Computed values

Crystal  Space group  System  Theory  Remark  Result  expt.
TlAg7Ga8O16  P1  -  r2SCANh  -  theoretical bandgap 2.03 eV  -
ScAu2  I4/mmm, no. 139  -  DFT-r2SCAN  -  modulus of rigidity 52 GPa; E-modulus 137 GPa  -
SrSi2  Pnma, no. 62  (010) slab  r2SCAN+rVV10  -  surface energy γ 0.72 J/m^2  -
Cu5S4  I-42m, no. 121  -  r2SCAN+rVV10  -  bulk modulus B_0 94 GPa  -
CaZn2As2  P-3m1, no. 164  neutral Zn vacancy, Zn-rich  r2SCAN+rVV10  -  ΔE_f 1.46 eV  -
MgSnF4  C2  -  HSE06+D3  -  formation enthalpy -2.96 eV per atom  -
MnCo5  Cmmm, no. 65  -  DFT-r2SCAN  -  mass density 8.55 g/cc; energy relative to competing phases 76 meV/atom; cohesive energy per atom 4.48 eV per atom; DOS at the Fermi level 0.67 per eV per atom  -
Ge4SiSe6  Cc, no. 9  Ga on the Ge site  r2SCAN+rVV10, against HSE06's band edges  -  energy separation between the deepest defect level and the nearest band edge 0.61 eV; E_C − E_D 1.08 eV; dopant acceptor ionization energy E_A − E_V 0.61 eV  -
Nd2Ga2Te  R-3m, no. 166  -  DFT-r2SCAN  -  formation energy of the most stable exchange antisite pair 3.45 eV  -
Zn2Co3O8  P63mc  -  r2SCAN+U  -  modulus of rigidity 69 GPa; E-modulus 184 GPa  -
Pr2InGe2  P4/mbm  -  DFT-r2SCAN  -  formation energy of the most stable exchange antisite pair 1.05 eV  -
Ni7Si3  C2/m, no. 12  -  RPBE  -  RPBE-calculated nitrogen adsorption energy ΔE_N* 0.35 eV  -
wurtzite LiBr  -  -  HSE06+D3  -  theoretical lowest direct bandgap 6.35 eV; theoretical band gap with SOC 6.19 eV; mass density 3.09 g/cc; energy relative to competing phases 27 meV/atom  LiBr (Fm-3m): density 3.47 g/cm³ (single crystal, 298 K); LiBr (NaCl structure, Fm-3m): band gap 7.6 eV; LiBr (rock salt, Fm-3m): band gap 7.6 eV (mostly low-temperature values)
Ba3VO6  Cmc21, no. 36  -  r2SCAN+U  -  modulus of rigidity 19 GPa; E-modulus 50 GPa  -
SrCoOSe  P63mc, no. 186  -  r2SCAN+rVV10  -  mass density 5.09 g/cc; energy relative to competing phases 37 meV/atom; cohesive energy per atom 4.89 eV per atom  -
CaRu2O6  P-31m, no. 162  -  DFT-r2SCAN  -  elongation of the crystal's equilibrium form 1; equilibrium morphology flatness 1.36; Wulff-averaged surface energy 0.94 J/m^2; 5 nm particle formation energy -1.558 eV per atom; degree of sphericity of the equilibrium crystal habit 0.91  -
AgUF6  P42/mcm  (001) surface  r2SCAN+rVV10  perhaps lowered by a distortion  surface energy γ 0.29 J/m^2  -
AgCuCdSiTe4  I-4  (101) surface  r2SCAN+rVV10  -  surface energy γ 0.45 J/m^2  -
CsCu2NbTe4  Pna21, no. 33  -  DFT-HSE06  -  theoretical lowest direct bandgap 1.73 eV  -
ordered Mg0.5Zn0.5Te  P-4m2, no. 115  -  G₀W₀@r2SCAN  -  theoretical electronic energy gap E_g in the G0W0 approximation 3.10 eV  -
TiIr7  Fm-3m  (110) surface  DFT-r2SCAN  -  surface energy γ 3.03 J/m^2  -
La24Ga7VO48  Cm  -  r2SCANh  the magnetic order is undecided  largest local moment 1.43 μ_B; magnetization 0.02 T  -
V5C2  C2/m, no. 12  He at an interstitial site  DFT-r2SCAN  -  change in total cell magnetisation on addition of one helium atom 0.00 μ_B  -
NpRu2Zn  P4/mmm, no. 123  -  DFT-r2SCAN  -  magnetic moment 0.43 μ_B/atom  -
CaMn2O4 marokite  -  ion: Cu, by: interstitial, directions: 1  a learned potential (on structures that it relaxed and DFT didn't)  -  MLFF-predicted migration energy E_m of Cu_i along the easiest route 1.782 eV  -
ordoñezite (ZnSb2O6)  -  -  DFT-HSE06  -  HSE06 conduction-band complexity factor 1; HSE06 conduction-band effective mass in the light-mass direction 0.24 m₀; maximum eigenvalue of the electron effective mass tensor at the HSE06 level 0.29 m₀; minimum vertical separation between the two lowest conduction bands near the CBM (HSE06) 2.48 eV; assured electron Fermi-surface complexity factor N_v*K* at the HSE06 level 1; assured electron density-of-states effective mass (HSE06) 0.26 m₀  -
Li2(BF4)F  I41/amd  (001) surface  DFT-r2SCAN  -  surface energy γ 0.33 J/m^2  -
Rb3Sn4  Immm  (001) surface  DFT-r2SCAN  on (001), nearest to Rb and Sn  ΔE‡_diss(H2O*, r²SCAN) 0.76 eV; r2SCAN H2O(g) dissociative chemisorption barrier 0.19 eV; E_FS(H2O dissociation, adjacent fragments, r²SCAN) -0.07 eV; E_TS for H2O dissociation in r2SCAN 0.189 eV  -
Tl9SmTe6  I4/m, no. 87  (001) slab  r2SCAN+rVV10  4f levels left out  ionization energy 4.54 eV  -
ordered W0.6875Mo0.3125  Pm, no. 6  -  BEEF-vdW  -  mass density 16.16 g/cc; energy relative to competing phases 6 meV/atom; DOS at the Fermi level 0.50 per eV per atom  -
Ba16LaSc7Mo8O48  I4/mmm, no. 139  -  r2SCAN+U  -  volume per atom 14.1 Å3/atom  -
Bi4SiSe7  P-3m1, no. 164  -  r2SCAN+rVV10  -  bulk modulus B_0 36 GPa  -